First-principles data

formula & symmetry & system & functional & remark & result \\
\hline
FePSe₄ & C2/m & - & BEEF-vdW & - & net magnetic moment 0.16 μB/atom \\
AuNb₄ & Fmmm & - & PET-OMAD-S (machine-learned potential) & - & bulk modulus 161 GPa \\
ordered Mg₀.₈Zn₀.₂S & R3m & +1.5% axial strain along [112̄0] at fixed cross-section & GW (G0W0@r2SCAN) & - & calculated band gap 4.36 eV \\
AlMoN₄Ru₂ & P3m1 & - & RPA@r2SCAN & - & formation energy 0.16 eV/atom \\
MgZn2 & C2/c & +0.5% biaxial strain in the (001) plane & DFT-r2SCAN & - & density of states within about 0.2 eV of the Fermi level 0.246 states/eV per atom \\
C₂CuK₂O₆ & Fdd2 & under an applied pressure of 6 GPa & GW (G0W0@r2SCAN) & - & calculated band gap 4.74 eV \\
CuMnO₂ & P1̄ & +2% axial strain along [100] at fixed cross-section & vdW-DF2 & - & mean electron effective mass 1.15 m_e \\
NV₄ & Pm3̄m & (110)-plane biaxial strain: -1% & DFT (LDA) & - & density of states within about 0.2 eV of the Fermi level 1.175 states/eV per atom; energy relative to the unstrained cell 0.302 meV/atom; mean in-plane stress, positive in tension -0.792 GPa \\
Fe₈Mn₄NiPt & C2 & - & DFT-PBEsol & doubtful & formation energy 0.00 eV/atom \\
SnBiSe3 & R-3 & -1.6% biaxial strain in the (0001) plane & HSE06+D3 & - & calculated band gap 0.77 eV \\
Al₆MgSc & P4/mmm & +1% equibiaxial strain in (001), other strain components zero & DFT-r2SCAN & - & mean distance to the nearest neighbour 2.907 Å \\
Br₆CdK₂Sn & R3 & - & DFT-r2SCAN & - & hole mass (harmonic mean over directions) 0.848 m_e; shear modulus (Hill average) 6.95 GPa; Young's modulus (Hill average) 19.00 GPa; elastic constant C11 37.53 GPa; elastic constant C12 23.63 GPa \\